First-principles data

a free-standing (001) film of 6 cation layers cut from monoclinic (P21/c) HfO2, 2×1 cell, bare, doped with 1 Mg for Hf and 1 O vacancy per 53 Å² cell, dopants in the outermost cation layer
functional: r2SCAN on r2SCAN+rVV10 geometries
remark: not checked against measurements
ΔE$_{sol}$ for host + rock-salt MgO → Mg-doped host + monoclinic HfO$_{2}$: -0.015 eV per Mg
change in E$_{vac}$(dopant side) − E$_{vac}$(far side) due to doping: -0.55 eV

free-standing α-Al$_{2}$O$_{3}$ in the corundum structure (R-3c, (0001) slab, thickness = 7 cation layers), indexing cell 4.8 × 4.8 × 13.0 Å, 2×2 surface supercell, bare faces, 2 Mg-for-Al and 1 O vacancy per 78 Å² cell, centrally placed dopants
functional: r2SCAN+rVV10
remark: not checked against measurements
solution energy (taking up rock-salt MgO and giving off corundum): 1.643 eV per Mg
magnitude of the doping-induced change in the vacuum-level step: 0.00 eV

freestanding (001)-oriented monoclinic Hf$_{0.5}$Zr$_{0.5}$O$_{2}$ (P21/c) thin film with a thickness of 6 cation layers, alternate Hf and Zr planes, 2×1 cell, no passivation, 1 Mg for Hf and 1 V_O per 53 Å² of cell area, dopants in the innermost layers
functional: PBEsol on r2SCAN+rVV10 geometries
remark: not checked against measurements
ΔE$_{sol}$ for host + rock-salt MgO → Mg-doped host + monoclinic HfO$_{2}$: 1.309 eV per Mg